Calculated properties

amorphous Ga-Zn oxide (Ga:Zn = 1:2), O atom (bonded to 1 Ga and 3 Zn; 3.99 Å from the defect) at an O vacancy (charge 0; the missing O was bonded to 3 Ga; nearest metals Ga at 1.4 Å, Ga at 1.7 Å, Ga at 2.4 Å, Zn at 3.4 Å and Zn at 3.7 Å) by LAK on r2SCAN geometries (remark: such values missed their lab check; a learned potential made the glass; includes a lasting rearrangement of the glass) → oxygen-17 quadrupolar coupling C_Q -2.95 MHz
amorphous In-Ga-Zn oxide (In:Ga:Zn = 1:2:1), O atom (bonded to 3 Ga; 2.87 Å from the defect) at an O vacancy holding one H (charge -1; as H on metal; the missing O was bonded to 1 In and 2 Ga; nearest metals Ga at 1.9 Å, In at 2.0 Å, Ga at 2.5 Å, Zn at 2.7 Å and In at 3.1 Å) by r2SCAN meta-GGA (remark: such values missed their lab check; a learned potential made the glass; metals trap two of the electrons, and in HSE06 such forms are almost never as stable as charge +1; includes a lasting rearrangement of the glass) → oxygen-17 quadrupolar coupling C_Q 5.09 MHz, electric-field-gradient (EFG) asymmetry η 0.82